* BaB2O4 (R3c), -2% uniaxial strain along [0001]: HSE06 hybrid DFT calculated lowest direct band-gap energy E_dir 6.767 eV
* Ir-Co-In compound IrCoIn2 (P4/mmm): PBEsol+DMFT largest paramagnetic-state d-shell local moment at long times 0.513 μ_B, largest instantaneous d-electron local moment 1.437 μ_B, m*/m_band 1.973
* chrome carbide (Cr3C2) (Cmcm), under biaxial strain of +3% in the (001) plane, other dimensions fixed: HSE12 calculated bandgap 0.0 eV; vs experiment: unstrained Cr3C2 (Pnma): band gap 0 eV (metallic, no gap)
* thiourea (CH4N2S) (Pnma), at p = 2 GPa: HSE06+D3 (remark: doubtful) mh* (harmonic average over directions) 1.056 m0